DFT results

| crystal | symmetry | system | functional | remark | result |
|---|---|---|---|---|---|
| trigonal In3Ni2 | P-3m1, trigonal | Re atom occupying a Ni lattice site, 1 in 12 | DFT-r2SCAN | doubtful | energy of substitution 2.2 eV |
| CsPbAs | R3m | (010) surface, 6.5 Å film | HISS | - | theoretical minimum direct energy gap 0.906 eV |
| Pd4Si | - | (101)-oriented slab, about 9 Å thick | vdW-DF2 | - | work function φ 5.2 eV |
| delafossite cuprous aluminate | R-3m, rhombohedral | Br atom occupying an O lattice site, 1 in 14 | DFT-PBEsol | - | energy of substitution 6.4 eV |
| rhombohedral PtFe5 | R-3m, rhombohedral | (11-20) surface plane, 7.7 Å film | DFT-r2SCAN | not the ground state | surface energy 0.5 J/m^2 |
| Cs2LuAgBr6 | Fm-3m | neutral O interstitial, 30-atom cell | DFT-HSE06 | - | theoretical widest band gap in the vicinity of the Fermi level 4.059 eV; theoretical electronic gap between occupied and empty levels 4.059 eV |
| pyrite-type palladium diselenide | - | - | vdW-DF3-opt1 | - | theoretical electronic gap between occupied and empty levels 0.000 eV |
| cubic AuRhNb6 | Pm-3, cubic | Cd atom occupying an Au lattice site, 1 in 4 | DFT-HSE06 | doubtful: it includes the strain energy of another functional's geometry | energy of substitution 1.1 eV |
| cubic trichromium silicide | Pm-3n, cubic | Hf atom occupying a Cr lattice site, 1 in 24 | DFT-HSE06 | - | D(E) averaged from about 0.4 eV below to about 0.4 eV above EF 0.470 states/eV per atom |
| triclinic Y2C3N6 | P-1, triclinic | Pd atom occupying an Y lattice site, 1 in 6 | PBEsol+SOC | doubtful | net spin magnetisation per cell 0.325 μB; highest spin moment of any atom 0.151 μB; highest atom-resolved orbital moment mL in absolute value 0.026 μB |
| Fe5Ge | P-3m1 | (11-20) surface, 6.0 Å film | DFT-HSE06 | - | magnetic moment per atom 2.4 μB per atom |
| tetragonal Sn2Co4ScGe4 | I-42m, tetragonal | (001) surface plane, 4.1 Å film | DFT-r2SCAN | - | work function φ 5.0 eV |